First-principles data

Calculations on the reaction Al(CH3CH(CH2)CH3)(CH2CHCH2)* → Al(CH3CH(CH2)CH3)* + CH2CHCH2* on Al/Rh-terminated RhAl(110) with RPBE//rev-vdW-DF2 yield a forward barrier E_a,fwd, referenced to the adsorbed reactant of 0.29 eV.

Calculations on the etch step (*O)3SiF + ClF3(g) → (*O)2SiF2 + *OClF2 (ClF3 breaking the Si-O back bond) on SiO2 (amorphous, OH surface density 4.1/nm²) (at the Si that starts bonded to F at 1.59, O at 1.60, O at 1.61 and O at 1.63 Å, whose 1.63 Å bond breaks, 1.45 nm² cell) with r²SCAN+rVV10 (remark: one patch of a glass that a learned potential made; one site of one small amorphous model; the reference surface relaxed to a lower form; the surface is metastable, as it has a lower form) yield a highest occupied level of the slab relative to the vacuum level before reaction of -8.43 eV, a vacuum-referenced lowest unoccupied eigenvalue of the slab prior to the step of -2.01 eV and a Δμ_z per cell (surface with adsorbed products − initial surface, z pointing out of the surface) of 0.13 e Å.

Calculations on a surface Ir atom (bonded to 9 Ir, and to N and Ti of the adsorbate; 0.2 Å above the adsorbate-free surface's top heavy atom) beside intact adsorbed Ti(NMe2)4 on bare Ir(111) (coverage 0.98 per nm²) with RPBE ΔSCF on r²SCAN+rVV10 geometries (remark: its lab check passed, but had no case like this) yield an E_B(Ir 4f7/2) (E_F = 0, calibrated to one experimental line) of 60.66 eV and a XPS chemical shift of Ir 4f7/2 from the substrate component of -0.15 eV.

Calculations on the Sn(OH)2 + Cl channel of gas-phase SnCl(OH)2 dissociation with ωB97M-V//ωB97X-D3(BJ) (remark: not checked against measurements) yield a dissociation energy at 0 K of 1.82 eV.